Calculated properties

FeCo2B [Pnma]
functional: PBEsol
average DOS within approximately ±0.4 eV of the Fermi level: 0.950 states/eV per atom
spin polarization near the Fermi level: -49.91 %
largest on-site spin moment: 2.268 μ_B

SnGe₅C₆ [P31m]
functional: LDA
enthalpy of mixing ΔH_mix from the P63mc end members SnC and GeC: 19.00 meV atom⁻¹
Voigt–Reuss–Hill shear modulus: 156.4 GPa
Hill Young's modulus EH: 367.1 GPa
Γ-point frequency of the computational cell's topmost phonon branch: 767.6 cm-1
Poisson's ratio from the Hill-averaged bulk and shear moduli: 0.174
Vickers hardness (empirical model): 23.61 GPa

W₂Mo [P-3m1], (10-10) surface plane, t_film = 7.7 Å
functional: LDA
surface formation energy: 3.85 J/m^2

FeCoTe2 [P-4m2], sheet, 3 layers
functional: r2SCAN
remark: doubtful
vacuum work function: 4.11 eV